Simulation summary

formula	symmetry	system	functional	HSE06 Raman efficiency of the most intense line between 120 and 400 cm⁻¹ [10⁻⁹ per cm and steradian]	total Raman scattering efficiency in the 120–400 cm⁻¹ range (HSE06, LO modes excluded) [10⁻⁹ per cm and steradian]	HSE06 peak area of the strongest Raman mode in the 120–400 cm⁻¹ region, normalized to the area of the entire spectrum [%]	frequency of the highest optical mode at Γ calculated with the HSE06 hybrid functional, neglecting LO–TO splitting [1/cm]
BaC4O4	I4/mcm	window: 120 400	hybrid DFT (HSE06)	321.7	708.9	31	1872